First-principles data

According to r2SCAN, ZnAuPt (Amm2) has a mean ε2 over 800–2500 nm (interband only, no Drude term) of 31.

At the r2SCAN level, Pd$_4$Se (Fdd2) shows a mean ε2 over 800–2500 nm (interband only, no Drude term) of 51.

According to r2SCAN, SrMg3Sn2 (C2/m) has a mean ε2 over 800–2500 nm (interband only, no Drude term) of 19.

According to r2SCAN, CuZn3 (Cmcm) has a mean ε2 over 800–2500 nm (interband only, no Drude term) of 11.

According to r2SCAN, Ti$_2$Mg (I4/mmm) has a mean ε2 over 800–2500 nm (interband only, no Drude term) of 38.

According to r2SCAN, GaIr$_2$Fe$_4$Si (P$\bar{4}$m2) has a mean ε2 over 800–2500 nm (interband only, no Drude term) of 20.

At the r2SCAN level, TiTbSi (P4/nmm) shows a mean ε2 over 800–2500 nm (interband only, no Drude term) of 21.

At the r2SCAN level, TaIrAl (I4mm) shows a mean ε2 over 800–2500 nm (interband only, no Drude term) of 19.

According to r2SCAN, Hf2PtAs (P21/m) has a mean ε2 over 800–2500 nm (interband only, no Drude term) of 28.

According to r2SCAN, Ca2CoZnN (P4/mmm) has a mean ε2 over 800–2500 nm (interband only, no Drude term) of 25.

According to r2SCAN, CrW$_8$ (I4/mmm) has a mean ε2 over 800–2500 nm (interband only, no Drude term) of 27.

According to r2SCAN, hexagonal Laves phase V$_2$Ta has a mean ε2 over 800–2500 nm (interband only, no Drude term) of 48.